{"formula": "Mn₃Pt₇", "sg": "#65", "xc": "DFT (r2SCAN)", "bulk modulus [GPa]": 213}
{"formula": "MoCo2", "sg": "Cmcm", "xc": "DFT (r2SCAN)", "maximum on-site magnetic moment [Bohr magnetons]": 1.43, "spontaneous magnetization [T]": 0.00, "magnitude of the spin polarization at the Fermi level [%]": 0.00, "magnetic energy difference ΔE = E_other − EFM (lowest-energy other order) [meV per magnetic atom]": -29}
{"formula": "Be2SnSiAs4", "sg": "I-4", "xc": "r2SCAN+rVV10", "atomic volume [Å³/atom]": 20}
{"formula": "ZrGa₃", "sg": "#139", "xc": "DFT (r2SCAN)", "formation energy [eV per atom]": -0.5}
{"formula": "Cu2ZnSnTe2Se2", "sg": "C2", "xc": "hybrid DFT (HSE06)", "computed smallest direct band-gap energy Eg,dir [eV]": 0.60}
{"formula": "Ni3RhGe4", "sg": "Pm", "case": "(011) surface, no spin", "xc": "DFT (r2SCAN)", "surface energy γ [J m⁻²]": 1.4}
{"formula": "Be₃₁NiO₃₂", "sg": "#42", "xc": "DFT (r2SCAN)", "shear modulus [GPa]": 128, "E [GPa]": 320}
{"formula": "CuCd2AlS4", "sg": "Pmn21", "xc": "HSE06+D3", "atomic volume [Å³/atom]": 21}
{"formula": "(010) TiSn₉O₂₀ surface", "sg": "#12", "xc": "DFT (r2SCAN)", "surface energy γ [J m⁻²]": 1.3}
{"formula": "Cu3Ni4MnV16O48", "sg": "C2", "xc": "hybrid DFT (HSE06)", "remark": "the magnetic order is undecided", "maximum on-site magnetic moment [Bohr magnetons]": 4.18, "spontaneous magnetization [T]": 0.12}
{"formula": "niobium monosulfide", "sg": "#187", "xc": "DFT (r2SCAN)", "net spin moment [μ_B/atom]": 0.0}
{"formula": "ZnGaAsS", "sg": "R3m", "case": "Ni on Ga's site", "xc": "r2SCAN, against HSE06's band edges", "acceptor transition level relative to the valence band maximum [eV]": 0.58, "depth of the deepest CTL from the closest band edge [eV]": 0.58}